DFT results

Within r²SCAN+rVV10, trimethylgallium adsorbed on an adsorbate-free Ag(111) surface (molecularly adsorbed at 0.87 per nm²) is found to have a shortest Ga(adsorbate)-Ag(surface) bond length of 2.99 angstrom and a largest Δd(Ga-C) on adsorption of 0.032 angstrom.